Calculated properties

orthorhombic ordered In0.5Al0.5N (Pmn2_1), biaxially strained by +3% in the (001) plane
functional: PBE
V/N: 14 Å³ per atom

trigonal ordered W0.25Mo0.75Se0.25Te1.75 (P3m1)
functional: r2SCAN+rVV10
V/N: 25 Å³ per atom

monoclinic ordered MoSe0.25Te1.75 (Pm), +0.5% uniaxial deformation along [100]
functional: PBE+D3(BJ)
V/N: 24 Å³ per atom

Ni11Ge2Se4 (P4mm)
functional: rev-vdW-DF2
V/N: 14 Å³ per atom

rhombohedral VMn3Li2O8 (R-3m)
functional: PET-OMat-S (machine-learned potential)
V/N: 11 Å³ per atom

orthorhombic ordered Sn0.5Si0.5O2 (C222_1), biaxially strained by -1% in the (001) plane
functional: PET-MAD-S 1.6 (machine-learned potential)
V/N: 16 Å³ per atom

tetragonal Mo2BaAs2 (I4/mmm)
functional: SevenNet-l3i5 (machine-learned potential)
V/N: 23 Å³ per atom

tetragonal Cd3Pb3S2Se4 (P4mm), biaxially strained by +0.8% in the (110) plane
functional: PET-OMat-S (machine-learned potential)
V/N: 27 Å³ per atom